N_O in a-InGaZnO4, on O site, pre-defect bond distances 2.02 Å to Ga and 2.11/2.16/2.29 Å to In by HSE06 (relaxed in HSE06) (remark: a learned potential made the glass; not checked against measurements, and a related check on crystals missed; one site in one model; includes a lasting rearrangement of the glass) -> effective correlation energy U_eff -0.41 eV
Si vacancy near the interface of SiO2 on the polar faces of 4H-SiC (model 4), within the 4H-SiC layer, 3.8 Å from its C-polar (000-1) face adjoining SiO2 at interface 2, site bonded to 4 C by TASK (remark: one site in one model; the same calculation in HSE06 missed its lab check) -> effective correlation energy U_eff at charge state -2 0.52 eV, effective correlation energy U_eff at charge state -3 0.51 eV